{"formula": "am-Ga2O3", "case": "O atom (bonded to 2 Ga; to 3 Ga without the defect; 3.84 Å from the defect) at interstitial H (charge -1; as a hydroxyl; nearest metals Ga at 2.4 Å, Ga at 2.4 Å, Ga at 2.9 Å, Ga at 3.3 Å and Ga at 3.4 Å)", "xc": "HSE06 on r²SCAN geometries", "remark": "such values missed their lab check; a learned potential made the glass; metals trap two of the electrons; includes a lasting rearrangement of the glass", "quadrupole coupling C_Q of ¹⁷O [MHz]": 5.35}
{"formula": "dissociation of adsorbed Al(C2H5)2Cl into adsorbed Al(C2H5)Cl and C2H5 on the (101) surface of θ-CuAl2, Al/Cu-terminated", "xc": "RPBE//rev-vdW-DF2", "remark": "the saddle is mainly another motion than the bond's breaking", "activation barrier from the adsorbed reactant [eV]": 0.49, "energy of the transition state relative to the gas-phase reactant [eV]": 0.10}
{"formula": "diamond cubic Si", "sg": "Fd-3m", "case": "Au on Si's site next to S on Si's site, net spin 2 μB at charge +1 and 1 μB at charge 0", "xc": "r²SCAN + one-dimensional multiphonon theory with HSE06 coupling", "remark": "the spin is unsure; the carrier changes its orbital on the way; from an extrapolated curve; other routes probably dominate; such values missed their lab check badly, and real capture can be far faster", "direct multiphonon capture cross-section at 300 K (hole capture at charge 0) [cm²]": 2.2e-15}
{"formula": "4H-SiC", "sg": "P63mc", "case": "Cl on C's site next to Sc on Si's site, 4H polytype, charge +1, spin 1/2, on the quasi-cubic site of C and the quasi-cubic site of Si, about Cs symmetry, nucleus: Si with 4 C at 1.89 to 1.90 Å and 1 Si at 2.61 Å, 2.61 Å from the atom with the most spin, mean of 2 alike", "xc": "HSE06 hybrid DFT", "net spin on the atom (in its Voronoi cell) [electrons]": 0.063, "net s spin on the atom (in its PAW sphere) [electrons]": 0.002, "net p spin on the atom (in its PAW sphere) [electrons]": 0.003, "net d spin on the atom (in its PAW sphere) [electrons]": 0.017}
{"formula": "SiMe3(NHSiMe3) adsorbed on hydroxylated monoclinic HfO2(001), with 7.6 bridging OH per nm²", "case": "undissociated, 0.95 molecules/nm²", "xc": "r²SCAN+rVV10", "net Bader charge on the adsorbate [e]": 0.04, "vacuum level shift on adsorption [eV]": -0.44}
{"formula": "the reaction HCHO* → CH2* + O* on Mo(110) precovered with 6.2 Br per nm²", "case": "1.12 nm² cell", "xc": "harmonic transition-state theory on r²SCAN+rVV10//rev-vdW-DF2", "remark": "the same calculation in rev-vdW-DF2 missed its lab check on clean surfaces' barriers", "log10 of the forward rate constant in s⁻¹ (200 °C)": 10.5, "log10 of the forward rate constant in s⁻¹ (300 °C)": 11.0, "log10 of the forward rate constant in s⁻¹ (400 °C)": 11.4, "log10 of the backward rate constant in s⁻¹ (300 °C, per site at unit coverages)": -6.8}
{"formula": "HfS2 (P-3m1) with As on 5.56% of the S sites (1.7×10²¹ cm⁻³)", "case": "bulk layered crystal, periodic array of neutral dopants, at the undoped r2SCAN+rVV10 lattice, no spin-orbit coupling", "xc": "r²SCAN on r²SCAN+rVV10 geometries", "remark": "not checked against measurements; its carriers are neither clearly free nor bound; the valence band edge is ill-defined", "calculated mean energy of the As p level in the gap (above the valence band edge) [eV]": 0.01, "calculated bottom of the As p level in the gap (above the valence band edge) [eV]": -0.52, "calculated top of the As p level in the gap (above the valence band edge) [eV]": 0.54, "filling of the As p level in the gap [%]": 85, "share on As of the As p level in the gap [%]": 30}
{"formula": "a-Si:H with C_H = 10 at.% (simulation cell: H12Si108)", "case": "reaction Si-H + HCl → Si-Cl + H2 of one molecule with one Si-H bond, one bond (d = 1.5 Å) picked for its low-lying product, attacked Si with 1 H and 3 Si neighbours, leaving H with 1 Si neighbours", "xc": "transition-state theory on r²SCAN+rVV10", "remark": "not checked against measurements; a learned potential made the glass; no tunnelling or back reaction", "log10 of the prefactor in s⁻¹ (including the zero-point term, 25 °C)": 13.5, "log10 of the rate constant in s⁻¹ (once the molecule is beside the bond, 400 °C)": 6.6, "log10 of the prefactor in s⁻¹ (including the zero-point term, 400 °C)": 13.1, "log10 of the rate constant in s⁻¹ (once the molecule is beside the bond, 900 °C)": 9.3, "log10 of the prefactor in s⁻¹ (including the zero-point term, 900 °C)": 13.0}
{"formula": "elementary step Ir(CH2CHCH2)3* → Ir(CH2CHCH2)2* + CH2CHCH2* over Ir(111) in the presence of 5.6 preadsorbed NH species per nm²", "case": "periodic surface cell of 1.61 square nanometres", "xc": "harmonic transition-state theory on rev-vdW-DF2", "remark": "this method missed its lab check on clean surfaces' barriers; the layer has a lower arrangement that the search missed; the search may have missed a lower arrangement of the layer; no saddle, and the path may rise further; may be too fast, as any rise to the separated fragments isn't counted", "log10 of the forward rate constant in s⁻¹ (200 °C)": 5.2, "log10 of the forward rate constant in s⁻¹ (300 °C)": 6.3, "log10 of the forward rate constant in s⁻¹ (400 °C)": 7.1}
{"formula": "Ru(0001) with hcp-site O at one-quarter-monolayer coverage in a (2×2) arrangement", "case": "band of the umbrella of CH3 bonded to O (one mode per cell) at the reacting site after the step MeOH → OMe* + H* (MeOH dissociates at a bond to H), slab model with a cell area of 1.0 nm²", "xc": "rev-vdW-DF2", "remark": "not checked against measurements; the product may have lower forms", "infrared intensity (per cell, field normal to the surface) [km/mol]": 0.4}
{"formula": "Si0.5Ge0.5(100), with OH on each dimer's Si and H on its Ge, on alternate sides of the row", "case": "reaction O-H* + WF6 → O-WF5* + HF (first ligand exchange), 1.22 nm² cell", "xc": "transition-state theory on RPBE//r²SCAN+rVV10", "remark": "r2SCAN+rVV10 missed its lab check on barriers; one random arrangement of the alloy", "log10 of the rate of crossing the barrier in s⁻¹ (from the gas at 1 Torr, per free site, 100 °C)": -14.4, "log10 of the rate of crossing the barrier in s⁻¹ (from the gas at 1 Torr, per free site, 200 °C)": -11.3, "log10 of the rate of crossing the barrier in s⁻¹ (from the gas at 1 Torr, per free site, 300 °C)": -9.2, "log10 of the rate of crossing the barrier in s⁻¹ (from the gas at 1 Torr, per free site, 400 °C)": -7.7}
{"formula": "gallium(III) nitride", "case": "vacancy-sulfur pair (V_Ga–S_N), charge +1, spin 3/2, about C3v symmetry, nucleus: Ga with 4 N at 1.93 to 1.94 Å, 1.93 Å from the atom with the most spin, mean of 6 alike", "xc": "HSE06 hybrid DFT", "remark": "the ground state is unsure", "quadrupole coupling eQVzz/h of ⁶⁹Ga [MHz]": 9.38, "field-gradient asymmetry η": 0.63, "net spin on the atom (in its Voronoi cell) [electrons]": -0.006, "net s spin on the atom (in its PAW sphere) [electrons]": -0.006, "net p spin on the atom (in its PAW sphere) [electrons]": -0.011, "net d spin on the atom (in its PAW sphere) [electrons]": 0.009}
{"formula": "rutile germania", "case": "nickel incorporated on the germanium sublattice (Ni_Ge), charge 0, atom: O with 1 Ni at 1.87 Å and 2 Ge at 1.87 to 1.91 Å, 1.9 Å from the defect", "xc": "PBEsol ΔSCF on r²SCAN geometries", "remark": "such values missed their lab check; less sure, as charge may have moved towards the hole", "core-level O 1s binding-energy shift (relative to the perfect crystal) [eV]": -0.35}
{"formula": "wurtzite-phase Ga0.67Sc0.33N(0001) film with top and bottom CoAl(110) electrodes shorted together", "case": "t = 8 cation layers, ordered zigzag chains of minority cations, CoAl (CsCl type) strained to film, monodomain, abrupt interfaces", "xc": "PBEsol on r²SCAN+rVV10 geometries", "remark": "not checked against measurements; the electrode is strained by up to 6.6%", "out-of-plane electric field in the film (negative if it opposes the polarization) [MV/cm]": 3.8}
{"formula": "BPSG oxide with atomic ratios B/Si = 3/14 and P/Si = 2/14 (simulation cell Si28B6P4O75)", "case": "reaction Si-O + HBr → Si-Br + H-O of one molecule with one Si-O bond, for one 1.62 Å Si–O bond chosen for its low-energy transition state, attacked Si coordinated by 4 O, leaving O by 2 Si, Si–O–Si angle 137°", "xc": "PBE0-D3(BJ) on r²SCAN+rVV10 geometries", "remark": "the glass is a bond-switching model", "calculated gap of the cell at Γ (before the molecule comes) [eV]": 7.73, "calculated gap of the cell at Γ (with the molecule beside it, before it reacts) [eV]": 7.39, "calculated gap of the cell at Γ (at the transition state) [eV]": 7.52, "calculated gap of the cell at Γ (in the product) [eV]": 7.74}
{"formula": "GaSb", "sg": "F-43m", "case": "recoiling Sb atom, bonded to 4 Ga, 144-atom cell at 0 K, kicked along [-0.08 -1 -0.75], 33° from pointing at a bonded neighbour, on a line that passes 0.7 Å from the Sb atom 4.3 Å ahead", "xc": "r²SCAN molecular dynamics", "farthest excursion of the struck atom (after a recoil of 6.91 eV) [Å]": 1.81, "farthest excursion of the struck atom (after a recoil of 8.29 eV) [Å]": 2.10, "farthest excursion of the struck atom (after a recoil of 9.95 eV) [Å]": 2.39, "farthest excursion of the struck atom (after a recoil of 11.9 eV) [Å]": 2.65, "farthest excursion of the struck atom (after a recoil of 14.3 eV) [Å]": 2.90, "farthest excursion of the struck atom (after a recoil of 15.7 eV) [Å]": 3.02}
{"formula": "an O vacancy near the interface of orthorhombic HfO2(100) on amorphous SiO2", "case": "5.7 Å into the amorphous SiO2 from interface 1, at a site bonded to 2 Si", "xc": "r2SCAN meta-GGA", "remark": "one site in one model; includes a wider rearrangement of the stack; not converged with the cell's size; the same calculation in HSE06 missed its lab check", "transition level above valence band of orthorhombic HfO2 (0/-2) [eV]": 4.43}
{"formula": "clean anatase TiO2(101)", "case": "C atom (in C4H12HfN2; bonded to 3 H and N; one of 4 alike) of the adsorbed product of the step Hf(NMe2)3* → Hf(NMe2)2* + NMe2* (earlier: Hf(NMe2)4 dissociates at its bond to NMe2), 0.86 nm⁻² coverage", "xc": "r²SCAN+rVV10", "remark": "the product may have lower forms", "shortest bond length C-H [Å]": 1.09, "longest bond length C-H [Å]": 1.10, "bond length C-N [Å]": 1.46, "height above the adsorbate-free surface's top heavy atom [Å]": 1.8}
{"formula": "BN", "sg": "F-43m", "case": "recoiling N atom, bonded to 4 B, 184-atom cell at 0 K, kicked about 3° off [110], 33° from pointing at a bonded neighbour, on a line that passes 0.1 Å from the N atom 2.5 Å ahead, one trajectory after a recoil of 29.7 eV", "xc": "r²SCAN molecular dynamics", "kinetic energy of the struck atom (at 26.81 fs) [eV]": 1.21, "kinetic energy of the struck atom (at 38.47 fs) [eV]": 0.04, "kinetic energy of the struck atom (at 57.71 fs) [eV]": 0.41, "kinetic energy of the struck atom (at 86.52 fs) [eV]": 0.05, "kinetic energy of the struck atom (at 131.61 fs) [eV]": 0.19}
{"formula": "Me2Al(OiPr) on bare Al(111)", "case": "undissociated, 0.91 molecules/nm²", "xc": "r²SCAN+rVV10", "work function change on adsorption [eV]": -0.43}
{"formula": "bixbyite indium(III) oxide", "case": "gold incorporated on the indium sublattice (Au_In), 6-coordinate In site, mean In–O bond length 2.18 Å, spin-only moments 1 μB (charge +1) and 0 μB (charge 0), charge 0 in a higher-lying local minimum", "xc": "DD-r²SCAN", "remark": "one charge is never the lowest (negative U); the host also self-traps holes; such values missed their lab check", "emission width at 0 K (hole capture at charge 0) [eV]": 0.45}
{"formula": "amorphous gallium-zinc oxide (1:1 Ga:Zn)", "case": "Ga atom (bonded to 4 O; 2.07 Å from the defect) at an O vacancy (charge +2; the missing O was bonded to 2 Ga and 1 Zn; nearest metals Ga at 2.0 Å, Ga at 2.1 Å, Zn at 2.5 Å, Ga at 3.3 Å and Ga at 3.4 Å)", "xc": "HSE06 on r²SCAN geometries", "remark": "such values missed their lab check; a learned potential made the glass", "quadrupole coupling C_Q of ⁷¹Ga [MHz]": -19.4}
{"formula": "diffusion of the pair of substitutional Co and a vacancy on Ni sites in bulk CsCl-type NiAl", "xc": "RPBE", "remark": "not checked against measurements", "migration barrier [eV]": 2.82}
{"formula": "Ta(CH3O)4(NH2)* decomposition to Ta(CH3O)4* and NH2* over the N-terminated (10-11) facet of epsilon-TaN", "xc": "harmonic transition-state theory on r²SCAN+rVV10//rev-vdW-DF2", "remark": "the same calculation in rev-vdW-DF2 missed its lab check on barriers; a bond is so stretched that an adsorbate may be little more than its pieces", "log10 of the forward rate constant in s⁻¹ (200 °C)": 6.3, "log10 of the forward rate constant in s⁻¹ (300 °C)": 7.5, "log10 of the forward rate constant in s⁻¹ (400 °C)": 8.4}